DFT results

Formula & Symmetry & System & Method & Remark & Result \\
\hline
Hf2ZrTiO8 & C222 & N substituting for O (next to 1 Hf, 1 Ti and 1 Zr), 1 in 32 & r²SCAN & doubtful: it includes the strain energy of another functional's geometry & ΔE_sub 5.30 eV \\
BiAsO₄ & P2₁/c, monoclinic & neutral interstitial H (Hᵢ), supercell of 24 atoms & HSE06@PBE & doubtful & calculated maximum gap around the Fermi energy 1.886 eV \\